Simulation summary

When Ca₈Sb₅P (I-4) is calculated with r²SCAN+rVV10, the mean atomic volume is 29 Å^3/atom.

We ran r²SCAN+rVV10 on LiAgCaI4 (Imma) and found that its shortest Ag–I distance is 2.78 Å, its shortest Li–I distance is 2.97 Å and its shortest Ca–I distance is 3.10 Å.

When cubic AlN (F-43m) is calculated with r2SCAN, the rate of change of the band gap with pressure is 4.0 meV/GPa, the calculated ∂Eg/∂(ln V) is -0.83 eV, the calculated hydrostatic deformation potential of the lowest direct gap (dE/d ln V) is -9.30 eV and the bulk modulus is 211 GPa. In the lab, AlN (wurtzite, P63mc) shows a pressure slope of the gap of 49 meV/GPa and a bulk modulus of 210 GPa (300 K).

We ran r2SCAN on LaCu₂Ga (P6₃/mmc) and found that its L* (CIELAB colour) is 81, its a* (CIELAB colour) is -3, its CIE 1976 b* coordinate is 12 and its CIELAB chroma C* is 12.

When RhAl₂ (Fd-3m) is calculated with r2SCAN, the absorptive part of the interband relative permittivity at 3 eV is 12 and the absorptive part of the interband relative permittivity at 5 eV is 8.6.

We ran r²SCAN+rVV10 on KPSeS₂ (Immm) and found that its electron m* (∥ c) is 0.51 m0, its a-axis electron effective mass is 0.59 m0 and its electron effective mass along [010] is 1.5 m0.

We ran r²SCAN+rVV10 on Sr₂PaScSb₄ (P2/m) and found that its calculated minimum direct band gap with spin-orbit coupling is 0.28 eV.

We ran r²SCAN+U on Ca₁₅NiIr₄O₂₄ (P2) and found that its C44 is 63.8 GPa, its C55 is 59.1 GPa, its C66 is 30.3 GPa, its C15 is 25.6 GPa, its C25 is -17.1 GPa and its C35 is 29.7 GPa.

We ran r2SCAN on Zr4MoAu3 (P4/mmm) and found that its number of 4d electrons per zirconium atom in filled states is 3.1, its mean energy of the filled zirconium 4d states measured from the Fermi level is -2.11 eV, its number of 4d electrons per molybdenum atom in filled states is 5.4, its mean energy of the filled molybdenum 4d states measured from the Fermi level is -1.56 eV, its number of 5d electrons per gold atom in filled states is 9.5 and its mean energy of the filled gold 5d states measured from the Fermi level is -5.24 eV.

We ran r2SCAN on Zr₅Pb₃Te (P6₃/mcm) and found that its formation energy per atom is -0.5 eV atom⁻¹.

We ran r²SCAN+rVV10 on C₁₄H₂₂N₈O₁₂ (P-1) and found that its effective mass of electrons is 8.40 m0.

We ran r2SCAN on MgCrN2 (P63/mmc) and found that its Pugh's ratio B/G is 1.08, its longitudinal sound velocity is 9.72 km s⁻¹, its transverse sound velocity is 6.26 km s⁻¹, its average sound velocity is 6.87 km s⁻¹, its Debye temperature is 996 K and its glass limit of κ_lat is 2.9 W/(m·K).

We ran r2SCAN on Pd₅Ge₃ (C2/c) and found that its plasma energy is 3.68 eV, its Fermi-surface rms average of vF is 5.01 ×10⁵ m/s, its product of resistivity and mean free path is 19.9 ×10⁻¹⁶ Ω m², its minimum plasma frequency is 3.10 eV, its maximum plasma frequency is 4.28 eV and its electrical resistivity times electron mean free path (ρ·λ) for transport along the best axis is 15.8 ×10⁻¹⁶ Ω m².

We ran HSE06 on KVBr₄ (P-1) and found that its calculated smallest direct band-gap energy Eg,dir is 2.46 eV.

When Ag₂VF₆ (P4₂/mnm) is calculated with r²SCAN+U, the conduction-band effective mass parallel to the ab plane is 18 m0.

We ran r²SCAN+U on MgMn₂Ge₄O₁₂ (C2) and found that its modulus of rigidity is 53.9 GPa, its elastic modulus is 140 GPa, its Poisson's ratio ν is 0.30, its density is 4.50 g/cm³, its bulk modulus is 114 GPa and its universal elastic anisotropy index is 0.18.

We ran r²SCAN+rVV10 on MgBr₂·6H₂O (C2/m) and found that its Br quadrupolar coupling magnitude is 34.2 MHz and its frequency of the uppermost Br NQR line is 17.2 MHz.

We ran r²SCAN + SOC on RbAg₂Hg₂F₇ (Immm) and found that its bandgap (r2SCAN, SOC included) is 0.09 eV.

We ran r2SCAN on Cu₂FeInSe₄ (I-42m) and found that its formation energy per atom is -0.4 eV atom⁻¹.

When CaAu₁₀Zn₂ (Fmmm) is calculated with r2SCAN, the reflectance at 450 nm is 56 %, the reflectance at 550 nm is 71 %, the reflectance at 633 nm is 77 % and the reflectance at 650 nm is 78 %.

When Fe₂MoAl (Fm-3m) is calculated with r2SCAN, the Fe 3d partial density of states at the Fermi level per eV per Fe atom is 0.61, the Mo 4d partial density of states at the Fermi level per eV per Mo atom is 0.59 and the Al 3p partial density of states at the Fermi level per eV per Al atom is 0.18.

We ran r²SCAN+rVV10 on Fr2NaYbCl6 (Fm-3m) and found that its abs(m_spin) on Yb (SOC) is 0.82 μ_B.

We ran r2SCAN on Cu3SnS4 (P-43m) and found that its Fermi-level density of states is 0.50 per eV per atom.

When La₃Y₃ScSe₈ (R-3m) is calculated with r²SCAN+rVV10, the C11 is 119 GPa, the C12 is 36.8 GPa, the C13 is 55.6 GPa, the C33 is 104 GPa, the C44 is 58.9 GPa and the C14 is -25.2 GPa.